With DFT (PBEsol), we obtain for MgSc [Pm-3m] (same cell size and shape as MgEr) (remark: without LO-TO splitting) a highest Γ-point phonon frequency of 200 cm⁻¹. Calculations on NdFeO3 [Pm-3m] (P = 15 GPa) with DFT (PBEsol) (remark: not the ground state) yield a total magnetic moment per atom of 1.15 μB/atom. With DFT (PBEsol), we obtain for a 2D sheet of CrGaS2I2 a CBM depth below vacuum of 4.96 eV. With r2SCAN meta-GGA, we obtain for Ca2OsH6 [Fm-3m] (same cell size and shape as Sr2OsH6) a calculated energy gap of 2.87 eV. Calculations on ordered Hf0.5Ti0.5O2 [I4_1/a] with SevenNet-0 (machine-learned potential) yield a V/N of 10.7 Å^3/atom. With PET-MAD-S 1.6 (machine-learned potential), we obtain for Ir2AgCuAl12 [P3m1] (remark: without LO-TO splitting) a highest Γ-point phonon frequency of 413 cm⁻¹. With DFT (PBE), we obtain for IrCoNi2Si4 [Pm] (-2.4% biaxial strain in the (001) plane) a calculated energy gap of 0.00 eV. With PBE+U, we obtain for Gd3Au2HgGa8 [Immm] a total magnetic moment per atom of 1.56 μB/atom.